DFT results

Sr3Nb2S7 in C2/m, No. 12 by optB88-vdW (remark: doubtful: it includes the strain energy of another functional's geometry) => ΔEf -1.78 eV per atom
GeSiO4 in Cmmm by PBEsol => average volume per atom 8.7 Å^3/atom
KSbO2S in P4mm, No. 99, under +6.75% shear between [001] and [110] by LDA (remark: doubtful) => near-Fermi-level density of states (DOS, window half-width ≈ 0.2 eV) 0.318 states/eV per atom
La2CdSn in Amm2, No. 38 by PBEsol => near-Fermi-level density of states (DOS, window half-width ≈ 0.2 eV) 1.317 states/eV per atom, average electron speed at the Fermi level 1.867 10⁵ m/s